First-principles data

Pt substituting for Ti at the TiSi(001)/Si(111) interface, 1.95×10¹⁴ cm⁻² | DFT-HSE06 (remark: another sort of site lies lower; an idealized interface; the same calculation in r2SCAN failed its lab check) | ΔΦBn (doped − undoped) 0.45 eV
F-43m BeTe(110) on I-42d CuInS2(110) | r²SCAN+rVV10 | band offset VBM(BeTe) − VBM(CuInS2) 0.19 eV
Mo2C/H-terminated diamond(110) Schottky contact | r²SCAN with HSE06 band edges (remark: this method failed its lab check) | barrier height ΦBn 4.87 eV | barrier height ΦBp 0.42 eV
ReTa/amorphous Al2O3 | DFT-r2SCAN (remark: a learned potential made the glass; this method failed a lab check: effective work function on HfO₂) | effective metal work function 3.746 eV
In0.1875Al0.4375Ga0.375P/InxGa1−xP (x = 0.125) heterostructure, (001) orientation, at the in-plane lattice constant of GaP | HSE06 + spin-orbit coupling | band offset CBM(In0.125Ga0.875P) − CBM(In0.1875Al0.4375Ga0.375P) 0.253 eV | band offset VBM(In0.1875Al0.4375Ga0.375P) − VBM(In0.125Ga0.875P) -0.226 eV | calculated bandgap of In0.1875Al0.4375Ga0.375P 2.079 eV | calculated bandgap of In0.125Ga0.875P 2.106 eV
Al0.75Ga0.25As0.1875P0.625Sb0.1875/Si1−xGex (x = 0.875) heterostructure, (110) orientation, at the in-plane lattice constant of GaAs | HSE06 + spin-orbit coupling (remark: this method failed a lab check: barrier for electrons) | band offset CBM(Si0.125Ge0.875) − CBM(Al0.75Ga0.25As0.1875P0.625Sb0.1875) 0.008 eV
CuGaTe2(110)/InGaAs2(100) [zincblende (110)] stack | r²SCAN+rVV10 (remark: not checked against measurements) | band offset VBM(CuGaTe2) − VBM(InGaAs2) 0.39 eV | band offset CBM(CuGaTe2) − CBM(InGaAs2) 0.76 eV
V/4H-SiC(000-1) Schottky contact | r²SCAN with HSE06 band edges (remark: this method failed its lab check) | barrier height ΦBn 1.36 eV | barrier height ΦBp 1.77 eV